r²SCAN+rVV10 on rescaled r²SCAN geometries predicts that B trapped at a vacancy in Nb (space group Im-3m) (vacancies in equilibrium, under 1 bar each of B2H6 and H2, if no compound forms) (remark: not checked against measurements) has a log10 of the boron solubility (atoms per host atom) at 100 °C of -8.7.